- HfC(100)/NaF(100) stack, lattice match 2: r2SCAN+rVV10 (remark: this method failed a lab check: work of separation) separation work 0.342 J m-2
- Ti2GaC(0001)/LuS(100) stack, lattice match 2: r2SCAN+rVV10 separation work 2.41 J m-2, shortest interatomic distance across the interface 2.57 Å, junction contact potential 2.42 eV
- Nb(100)/Mg2NF(001) stack: r2SCAN+rVV10 (remark: this method failed a lab check: work of separation) separation work 1.49 J m-2
- LiTl(110)/Cu(110) stack, lattice match 3: r2SCAN+rVV10 separation work 2.04 J m-2, shortest interatomic distance across the interface 2.64 Å, junction contact potential -1.02 eV
- Ca3BN3(110)/YNbO4(010) stack: r2SCAN+rVV10 separation work 1.12 J m-2, shortest interatomic distance across the interface 1.94 Å, interfacial dipole energy -2.14 eV
- Fm-3m ZrO2(111) on Fm-3m HfO2(111): r2SCAN+rVV10 separation work 2.53 J m-2, shortest interatomic distance across the interface 2.19 Å, interfacial dipole energy -0.0787 eV
- Al(110)/RhSi(110) stack, lattice match 2: r2SCAN+rVV10 separation work 2.40 J m-2, shortest interatomic distance across the interface 2.42 Å, junction contact potential -0.827 eV
- Ta(100)/AgAlTe2(101) stack: r2SCAN+rVV10 (remark: this method failed a lab check: work of separation) separation work 2.22 J m-2
- Ag(110)/Sb2TeSe2(0001) stack: r2SCAN+rVV10 (remark: this method failed a lab check: work of separation) separation work 0.803 J m-2
- PdSi(011)/Cu2ZnSnS4(100) stack: r2SCAN+rVV10 (remark: this method failed a lab check: work of separation) separation work 1.34 J m-2
- CsS(101)/Si(100) stack, lattice match 2: r2SCAN+rVV10 separation work 1.44 J m-2, shortest interatomic distance across the interface 2.10 Å, interfacial dipole energy -3.03 eV
- AgMg(110) on BaO-ended BaZrO3(001) (cubic perovskite structure): r2SCAN+rVV10 (remark: this method failed a lab check: a work of adhesion's change between two substrates) ideal work of separation (W_sep) 0.690 J m-2, work of adhesion Wad (at most 2γ_metal) 0.689 J m-2, equilibrium wetting angle θeq 112 degrees
- WSi2(001)/RuO2(110) stack: r2SCAN+rVV10 separation work 3.78 J m-2, shortest interatomic distance across the interface 1.62 Å, junction contact potential -0.816 eV
- Au(111)/HfGe2(021) stack: r2SCAN+rVV10 separation work 1.86 J m-2, shortest interatomic distance across the interface 2.51 Å, junction contact potential 0.573 eV
- Ag(111)/KPrO2(10-14) stack: r2SCAN+rVV10 (remark: this method failed a lab check: work of separation) separation work 0.659 J m-2
- CrB4(001)/TiO2(101) (P42/mnm) stack: r2SCAN+rVV10 (remark: this method failed a lab check: work of separation) separation work 2.47 J m-2
- F-43m CdSe(110) on Fm-3m Rb2O(110), fit 2: r2SCAN+rVV10 separation work 0.785 J m-2, shortest interatomic distance across the interface 2.08 Å, interfacial dipole energy 2.35 eV
- ScPdSb(110)/BaF2(110) stack: r2SCAN+rVV10 separation work 1.07 J m-2, shortest interatomic distance across the interface 2.02 Å, interfacial dipole energy 1.82 eV
- P-6m2 WC(11-20) on P42/mbc SeO2(100): r2SCAN+rVV10 (remark: this method failed a lab check: work of separation) separation work 1.53 J m-2
- Mg(0001)/RbTmO2(0001) stack, lattice match 3: r2SCAN+rVV10 (remark: this method failed a lab check: work of separation) separation work 0.238 J m-2
- Sr2Ge(100)/hexagonal MoTe2(0001) stack: r2SCAN+rVV10 separation work 0.589 J m-2, shortest interatomic distance across the interface 3.24 Å, interfacial dipole energy -1.87 eV
- MoN(0001) (δ-MoN structure)–Rh(111) interface: r2SCAN+rVV10 ideal work of separation (W_sep) 3.61 J m-2, work of adhesion Wad (at most 2γ_metal) 3.61 J m-2, equilibrium wetting angle θeq 69.3 degrees, vertical distance across the interface 1.42 Å
- tetragonal GeO2(110)/BP(110) stack: r2SCAN+rVV10 separation work 0.947 J m-2, shortest interatomic distance across the interface 1.42 Å, interfacial dipole energy 0.936 eV
- Nb(100)/In2Ge2O7(010) stack, lattice match 2: r2SCAN+rVV10 (remark: this method failed a lab check: work of separation) separation work 2.96 J m-2